DFT results

With GGA-PBEsol, we obtain for Ga8Sn(110) surface (#139) (t_film = 18.4 Å) a calculated energy band gap of 0.00 eV. With HSE, we obtain for TaVO5 (#85) a calculated energy band gap of 3.19 eV. Calculations on K5Na3O4 (Imm2) with GW (G₀W₀@r2SCAN) yield a calculated energy band gap of 2.14 eV. Calculations on Tl2Se5(010) surface (#12) (t_film = 12.3 Å) with HSE yield a calculated energy band gap of 1.02 eV.